{"compound": "Hg₃NF₃", "space_group": "Pm3̄m, No. 221", "method": "PET-MAD-S 1.6 (machine-learned potential)", "formation enthalpy [eV atom⁻¹]": -0.64}